According to HSE06 on r2SCAN geometries, an In atom (bonded to 5 O at 2.01 to 2.28 Å) in amorphous-phase InGaZnO₄ (defect-free quenched configuration #2) (remark: such values missed their lab check, which had only other elements; a learned potential made the glass; the sign means little, as η is near 1) has an indium-115 quadrupolar coupling C_Q of -222 MHz.